First-principles data

1. amorphous-phase InGaZnO₄, O atom (bonded to 2 In and 1 Ga; to 3 In and 1 Ga without the defect; 3.23 Å from the defect) at an O vacancy holding two H (charge +2; as one H on metal and a hydroxyl; the missing O was bonded to 2 Ga and 1 Zn; nearest metals Ga at 1.8 Å, Ga at 1.9 Å, Zn at 2.5 Å, Zn at 3.9 Å and Ga at 3.9 Å): r²SCAN (remark: such values missed their lab check; a learned potential made the glass) C_Q (e²qQ/h) of ¹⁷O 4.62 MHz, electric field gradient asymmetry parameter 0.31
2. In-Ga-Zn oxide (amorphous, 1:1:4 metal atomic ratio), O atom (bonded to 2 In and 1 Zn; 2.86 Å from the defect) at an O vacancy (charge 0; the missing O was bonded to 1 In, 1 Ga and 2 Zn; nearest metals Ga at 1.6 Å, Zn at 1.7 Å, In at 2.4 Å, Zn at 2.6 Å and Zn at 3.3 Å): HSE06 on r2SCAN geometries (remark: such values missed their lab check; a learned potential made the glass) C_Q (e²qQ/h) of ¹⁷O 5.51 MHz
3. In-Ga-Zn oxide (amorphous, 1:1:2 metal atomic ratio), O atom (bonded to 2 In and 1 Ga; 2.97 Å from the defect) at an O vacancy holding one H (charge -1; as H on metal; the missing O was bonded to 1 In, 1 Ga and 2 Zn; nearest metals Zn at 1.9 Å, Zn at 1.9 Å, In at 2.5 Å, Ga at 2.9 Å and In at 3.4 Å): HSE06 on r2SCAN geometries (remark: such values missed their lab check; a learned potential made the glass; it may ionize in a larger cell; metals trap two of the electrons, and in HSE06 such forms are almost never as stable as charge +1; includes a lasting rearrangement of the glass) C_Q (e²qQ/h) of ¹⁷O 5.28 MHz
4. amorphous gallium zinc oxide with an atomic Ga:Zn ratio of 5:1, O atom (bonded to 2 Ga and 1 Zn; 2.69 Å from the defect) at interstitial H (charge -1; as a hydroxyl; nearest metals Ga at 2.5 Å, Ga at 2.6 Å, Ga at 2.6 Å, Ga at 2.7 Å and Ga at 2.8 Å): LAK on r2SCAN geometries (remark: such values missed their lab check; a learned potential made the glass; metals trap two of the electrons, and in HSE06 such forms are almost never as stable as charge +1; the sign means little, as η is near 1) C_Q (e²qQ/h) of ¹⁷O 3.76 MHz
5. amorphous indium zinc oxide with an atomic In:Zn ratio of 2:1, O atom (bonded to 3 In at 2.01 to 2.37 Å), no defects, quench #1: LAK on r2SCAN geometries (remark: such values missed their lab check; a learned potential made the glass) C_Q (e²qQ/h) of ¹⁷O 4.50 MHz
6. In-Ga-Zn oxide (amorphous, 3:1:2 metal atomic ratio), O atom (bonded to 2 In and 1 Zn; to 3 In and 1 Zn without the defect; 3.42 Å from the defect) at interstitial H (charge -1; as a hydroxyl; nearest metals Ga at 2.5 Å, In at 2.8 Å, Zn at 2.8 Å, Zn at 3.2 Å and Ga at 3.3 Å): r²SCAN (remark: such values missed their lab check; a learned potential made the glass; it may ionize in a larger cell; metals trap two of the electrons, and in HSE06 such forms are almost never as stable as charge +1) C_Q (e²qQ/h) of ¹⁷O 4.87 MHz, electric field gradient asymmetry parameter 0.09
7. In-Ga-Zn oxide (amorphous, 1:3:2 metal atomic ratio), O atom (neighbours Zn at 1.90 Å (which has 3 O), Zn at 1.98 Å (4 O), Zn at 1.98 Å (4 O), Zn at 2.07 Å (4 O); 2.48 Å from the defect) at an O vacancy holding one H (charge +1; as H on metal; the missing O was bonded to 1 In, 1 Ga and 2 Zn; nearest metals Ga at 1.7 Å, Zn at 2.1 Å, Zn at 2.3 Å, In at 2.8 Å and Ga at 3.5 Å): HSE06 on r2SCAN geometries (remark: such values missed their lab check; a learned potential made the glass) C_Q (e²qQ/h) of ¹⁷O 3.20 MHz, electric field gradient asymmetry parameter 0.34
8. amorphous-phase Ga₂O₃, O atom (bonded to 3 Ga; to 2 Ga without the defect; 3.02 Å from the defect) at an O vacancy holding one H (charge -1; as H on metal; the missing O was bonded to 3 Ga; nearest metals Ga at 1.7 Å, Ga at 1.9 Å, Ga at 2.3 Å, Ga at 3.4 Å and Ga at 3.6 Å): r²SCAN (remark: such values missed their lab check; a learned potential made the glass; metals trap two of the electrons, and in HSE06 such forms are almost never as stable as charge +1; the sign means little, as η is near 1) C_Q (e²qQ/h) of ¹⁷O 5.26 MHz, electric field gradient asymmetry parameter 0.98